First-principles data

1. ScCo₄B₄ (I4₁/acd, #142): DFT-r2SCAN E_f -0.4 eV/atom
2. TbAsS (Cmce, #64): DFT-r2SCAN E_f -1.8 eV/atom